{"compound": "Ba2Br4·H2O", "space_group": "Pmm2, #25", "method": "DD-r²SCANH with spin-orbit coupling", "theoretical band gap [eV]": 6.85}
{"compound": "chalcopyrite CuInTe2", "experimental value": "band gap 0.96 eV (approximate)", "method": "HSE06", "theoretical band gap [eV]": 1.04}